Computed values

Crystal, System, Theory, Remark, Adsorption energy (negative if bound) [eV]
Al(CH3)3 adsorbed on Mo(321) precovered with 10.8 F per nm², 1.11 nm² cell, r2SCAN+rVV10//rev-vdW-DF2, the same calculation in rev-vdW-DF2 missed its lab check on clean surfaces; a pose with a barely broken bond is lower; an adsorbed state may be short-lived; it may split as it lands, -0.80